Computed values

| crystal | space group | case | method | remark | result |
|---|---|---|---|---|---|
| rhombohedral Ti₂Pd₂GeSi | R3m, no. 160 | biaxially strained by +2.4% in the (0001) plane | r2SCAN meta-GGA | doubtful | total (electronic + ionic) dielectric constant 25.8 |
| tetragonal Cs₂SCl₄IBr | I4mm, no. 107 | - | PET-MAD-S 1.6 (machine-learned potential) | - | volume per atom 33.0 Å3/atom |
| TiNbPt6 | P4/mmm | - | r2SCAN meta-GGA | - | formation enthalpy -0.74 eV per atom |
| Heusler MnRh₂Ge | Fm3̄m, no. 225 | - | SevenNet-0 (machine-learned potential) | - | formation enthalpy -0.47 eV per atom |